Calculated properties

| compound | symmetry | case | functional | average nearest-neighbor distance [angstrom] | film thickness t from the outermost nuclear positions [angstrom] | smallest interatomic separation [angstrom] |
|---|---|---|---|---|---|---|
| NbAs | I41md | (100) surface, 5.2 Å film | GGA-PBE | 2.566 | 3.686 | 2.478 |
| Ta3N5 | Cmcm | (001) surface, 15.4 Å film | GGA-PBEsol | 1.965 | 14.14 | 1.842 |
| Y2Sc3AlN6 | C2/m | (010) surface, 9.7 Å film | GGA-PBE | 2.099 | 8.158 | 1.965 |
| M'-yttrium orthotantalate | #13 | (010) slab, 11.1 Å slab | GGA-PBE | 1.971 | 10.13 | 1.855 |